Calculated properties

1. C₄H₈Cl₂N₈Zn (P2₁/c), at 6 gigapascals: HSE06+D3(BJ) theoretical minimum direct band gap 5.690 eV, hole conductivity effective mass (directional harmonic mean) 5.778 m0
2. Mg₃Cd₂Zn₃O₈ (Cm): HSE06@PBE theoretical minimum direct band gap 2.057 eV
3. Mg2Pb2S3Se (Cmm2): B1WC theoretical minimum direct band gap 1.936 eV
4. HfZrTiSiS₈ (I4̄): DFT-PBEsol theoretical minimum direct band gap 0.559 eV
5. Ca₃Al₂O₆ (I4/mmm): DD-r²SCANH theoretical minimum direct band gap 5.909 eV
6. Ca₂Ga₂O₅ (Ima2), +2% (001) biaxial strain, out-of-plane dimension fixed: HSEsol theoretical minimum direct band gap 3.470 eV
7. InAlAs₂ (P3m1), -3% (112̄0) biaxial strain, out-of-plane dimension fixed: DFT (r2SCAN) theoretical minimum direct band gap 1.438 eV
8. α-SnSe (Pnma), +2.25% shear strain between [010] and [001]: hybrid DFT (HSE06) theoretical minimum direct band gap 1.407 eV; vs expt.: unstrained SnSe (Pnma): smallest direct gap = 1.3 eV
9. GaAl4PAs4 (R3m), +2.25% shear strain between [1-100] and [11-20]: DFT-PBEsol theoretical minimum direct band gap 1.248 eV
10. chalcopyrite AgAlS₂ (I4̄2d), applied [110]–[001] shear of +3%: evGW0@r²SCAN theoretical minimum direct band gap 3.413 eV; vs expt.: unstrained AgAlS2 (chalcopyrite, I-42d): band gap = 3.13 eV
11. C₁₆H₄Cl₄N₄ (P1̄), +1% (001) biaxial strain, out-of-plane dimension fixed: HSE06+D3(BJ) theoretical minimum direct band gap 2.386 eV, hole conductivity effective mass (directional harmonic mean) 1.439 m0, energy relative to the unstrained structure 0.252 meV per atom, half-trace of the in-plane stress tensor (compression negative) 0.295 GPa
12. O (C2/m), at 3 gigapascals: HSE06+D3(BJ) theoretical minimum direct band gap 1.899 eV
13. Cs₂SH₂Br₄ (I4/mmm): DD-r²SCANH theoretical minimum direct band gap 2.268 eV
14. C₂₈H₁₆S₂ (P2₁/c): optB88-vdW theoretical minimum direct band gap 2.074 eV
15. ZnHgS₂ (P2₁/m): r²SCAN+rVV10 theoretical minimum direct band gap 1.121 eV
16. C4Br2F6Te (C2/c): r²SCAN+D3(BJ) theoretical minimum direct band gap 2.813 eV
17. KIrTe₂ (R3̄m): evGW@r²SCAN theoretical minimum direct band gap 1.824 eV
18. Pb₃ZrHf₂O₉ (Cm): hybrid DFT (HSE06) theoretical minimum direct band gap 4.120 eV
19. Ga₅H₉ (I4mm), at 1 gigapascals: evGW0@r²SCAN theoretical minimum direct band gap 4.476 eV, optical transition energy (median) 7.471 eV
20. LaAu₂InO₄ (C2/m): DFT-PBEsol theoretical minimum direct band gap 1.406 eV
21. MgKCl₃ (R3̄): vdW-DF-cx theoretical minimum direct band gap 5.587 eV
22. NaIn3P2Te2 (P-4m2): DFT (r2SCAN) theoretical minimum direct band gap 0.869 eV
23. NaK3ZrSe2S2 (Cmm2): DFT-PBEsol theoretical minimum direct band gap 2.682 eV
24. Cd₄BeS₅ (I4̄m2): AM05 theoretical minimum direct band gap 1.331 eV
25. LuLiSSe (C2/m): hybrid DFT (HSE06) theoretical minimum direct band gap 2.783 eV
26. tetragonal CHN, at 1 gigapascals: PBEsol+D3 theoretical minimum direct band gap 6.856 eV
27. In₃AlP₂As₂ (P3m1): PBEsol+D3(BJ) theoretical minimum direct band gap 0.494 eV
28. Ag₆AsPS₈ (Pm): hybrid DFT (HSE06) theoretical minimum direct band gap 1.857 eV
29. Cs3K2AgSb2 (R-3m), -3.6% biaxial strain in the (10-10) plane, other dimensions held: GW (G₀W₀@r²SCAN) theoretical minimum direct band gap 2.440 eV
30. BSb (P42/mnm), +2.4% shear strain between [110] and [001]: TASK theoretical minimum direct band gap 1.077 eV
31. Hf2SnS5Se (P3m1), -3% biaxial strain in the (0001) plane: r²SCANh theoretical minimum direct band gap 2.150 eV
32. C4H4TlI3N2 (P-1), -0.75% uniaxial strain along [010]: GW (G₀W₀@r²SCAN) theoretical minimum direct band gap 3.956 eV